amorphous In-Ga-Zn oxide (In:Ga:Zn = 2:1:3), Zn atom (neighbours O at 1.98, 2.16, 2.17, 2.25 and 2.37 Å; H at 1.74 Å; nearest metal Zn at 2.48 Å; 1.74 Å from the defect) at an O vacancy holding one H (charge +1; as H on metal; the missing O was bonded to 1 In, 1 Ga and 2 Zn; nearest metals Zn at 1.8 Å, Zn at 1.9 Å, In at 2.2 Å, Ga at 2.3 Å and Zn at 3.4 Å); r2SCAN (remark: such values missed their lab check; a learned potential made the glass; the sign means little, as η is near 1); quadrupole coupling C_Q of ⁶⁷Zn -9.1 MHz; field-gradient asymmetry η 0.98
amorphous Ga-Zn-O with Ga:Zn = 1:5, Zn atom (bonded to 4 O; 2.96 Å from the defect) at an O vacancy (charge +2; the missing O was bonded to 2 Ga and 1 Zn; nearest metals Zn at 2.3 Å, Ga at 2.9 Å, Ga at 2.9 Å, Zn at 3.0 Å and Zn at 3.2 Å); LAK on r2SCAN geometries (remark: such values missed their lab check; a learned potential made the glass; includes a lasting rearrangement of the glass); quadrupole coupling C_Q of ⁶⁷Zn 50.0 MHz
amorphous Ga-Zn-O with Ga:Zn = 1:2, Zn atom (bonded to 5 O at 1.95 to 2.12 Å), defect-free quenched configuration #6; r2SCAN (remark: such values missed their lab check; a learned potential made the glass); quadrupole coupling C_Q of ⁶⁷Zn -22.0 MHz; field-gradient asymmetry η 0.60
amorphous Ga-Zn-O with Ga:Zn = 1:1, Zn atom (bonded to 4 O; 3.74 Å from the defect) at an O vacancy holding one H (charge +1; as H on metal; the missing O was bonded to 1 Ga and 2 Zn; nearest metals Ga at 1.7 Å, Zn at 2.0 Å, Zn at 2.2 Å, Zn at 2.9 Å and Zn at 3.8 Å); r2SCAN (remark: such values missed their lab check; a learned potential made the glass); quadrupole coupling C_Q of ⁶⁷Zn -12.2 MHz; field-gradient asymmetry η 0.19
amorphous In-Zn oxide (In:Zn = 1:2), Zn atom (bonded to 4 O; 2.73 Å from the defect) at an O vacancy holding one H (charge +1; as H on metal; the missing O was bonded to 2 In and 2 Zn; nearest metals Zn at 1.9 Å, In at 2.1 Å, In at 2.2 Å, Zn at 2.7 Å and Zn at 3.4 Å); HSE06 on r2SCAN geometries (remark: such values missed their lab check; a learned potential made the glass; includes a lasting rearrangement of the glass); quadrupole coupling C_Q of ⁶⁷Zn 26.9 MHz
amorphous phase of In-Ga-Zn-O with 1:3:6 cation stoichiometry, Zn atom (bonded to 4 O; 2.34 Å from the defect) at an O vacancy holding one H (charge -1; as H on metal; the missing O was bonded to 1 In, 1 Ga and 2 Zn; nearest metals Zn at 1.9 Å, Zn at 2.0 Å, Ga at 2.0 Å, In at 2.2 Å and Zn at 2.8 Å); LAK on r2SCAN geometries (remark: such values missed their lab check; a learned potential made the glass; it may ionize in a larger cell; metals trap two of the electrons, and in HSE06 such forms are almost never as stable as charge +1); quadrupole coupling C_Q of ⁶⁷Zn 31.7 MHz
amorphous phase of In-Ga-Zn-O with 1:2:1 cation stoichiometry, Zn atom (bonded to 4 O; 1.86 Å from the defect) at an O vacancy (charge 0; the missing O was bonded to 1 In and 2 Zn; nearest metals Zn at 1.6 Å, In at 1.6 Å, Zn at 1.9 Å, Ga at 3.4 Å and Ga at 3.6 Å); LAK on r2SCAN geometries (remark: such values missed their lab check; a learned potential made the glass); quadrupole coupling C_Q of ⁶⁷Zn -21.9 MHz
amorphous In-Zn-O with In:Zn = 1:1, Zn atom (bonded to 4 O; 3.87 Å from the defect) at interstitial H (charge -1; as a hydroxyl; nearest metals In at 2.5 Å, In at 2.7 Å, In at 2.8 Å, In at 2.8 Å and In at 3.1 Å); LAK on r2SCAN geometries (remark: such values missed their lab check; a learned potential made the glass; it may ionize in a larger cell; metals trap two of the electrons, and in HSE06 such forms are almost never as stable as charge +1); quadrupole coupling C_Q of ⁶⁷Zn -14.8 MHz
amorphous In-Zn-O with In:Zn = 1:5, Zn atom (bonded to 4 O at 1.93 to 2.04 Å) (the higher in coupling of 2 such), defect-free quenched configuration #6; HSE06 on r2SCAN geometries (remark: such values missed their lab check; a learned potential made the glass); quadrupole coupling C_Q of ⁶⁷Zn 21.5 MHz
amorphous phase of In-Ga-Zn-O with 1:1:2 cation stoichiometry, Zn atom (bonded to 4 O; 2.96 Å from the defect) at interstitial H (charge +1; as a hydroxyl; nearest metals Zn at 2.4 Å, In at 2.6 Å, In at 2.7 Å, Zn at 2.9 Å and Zn at 3.0 Å); LAK on r2SCAN geometries (remark: such values missed their lab check; a learned potential made the glass); quadrupole coupling C_Q of ⁶⁷Zn 41.3 MHz
amorphous In-Zn oxide (In:Zn = 1:3), Zn atom (bonded to 4 O at 1.90 to 2.05 Å) (the lower in coupling of 2 such), defect-free, quenched sample 6; r2SCAN (remark: such values missed their lab check; a learned potential made the glass); quadrupole coupling C_Q of ⁶⁷Zn 17.1 MHz; field-gradient asymmetry η 0.19
amorphous Ga-Zn-O with Ga:Zn = 2:1, Zn atom (bonded to 4 O at 1.91 to 2.03 Å) (the higher in coupling of 2 such), defect-free quenched configuration #4; HSE06 on r2SCAN geometries (remark: such values missed their lab check; a learned potential made the glass); quadrupole coupling C_Q of ⁶⁷Zn 24.2 MHz
InGaZnO4 with an amorphous structure, Zn atom (bonded to 5 O; to 4 O without the defect; 3.25 Å from the defect) at an O vacancy with one H 2.3 Å away (charge -1; as H on metal; the missing O was bonded to 1 In and 2 Ga; the metals nearest to the vacant site are Ga at 1.5 Å, Zn at 1.6 Å, Zn at 2.3 Å, Ga at 2.5 Å and Ga at 3.0 Å); r2SCAN (remark: such values missed their lab check; a learned potential made the glass; metals trap two of the electrons, and in HSE06 such forms are almost never as stable as charge +1); quadrupole coupling C_Q of ⁶⁷Zn 15.6 MHz; field-gradient asymmetry η 0.84
amorphous phase of In-Ga-Zn-O with 1:1:4 cation stoichiometry, Zn atom (bonded to 4 O; 2.28 Å from the defect) at an O vacancy with one H 3.6 Å away (charge -1; as H on metal; the missing O was bonded to 2 In and 2 Zn; the metals nearest to the vacant site are In at 1.8 Å, In at 2.1 Å, Zn at 2.3 Å, Zn at 2.4 Å and In at 3.5 Å); LAK on r2SCAN geometries (remark: such values missed their lab check; a learned potential made the glass; it may ionize in a larger cell; metals trap two of the electrons, and in HSE06 such forms are almost never as stable as charge +1); quadrupole coupling C_Q of ⁶⁷Zn 22.6 MHz
amorphous In-Zn-O with In:Zn = 2:1, Zn atom (bonded to 4 O; 3.67 Å from the defect) at an O vacancy holding one H (charge -1; as H on metal; the missing O was bonded to 2 In and 2 Zn; nearest metals Zn at 1.8 Å, In at 1.8 Å, Zn at 2.3 Å, In at 2.3 Å and Zn at 3.3 Å); LAK on r2SCAN geometries (remark: such values missed their lab check; a learned potential made the glass; the structure isn't a minimum in HSE06; it may ionize in a larger cell; metals trap two of the electrons, and in HSE06 such forms are almost never as stable as charge +1); quadrupole coupling C_Q of ⁶⁷Zn -20.7 MHz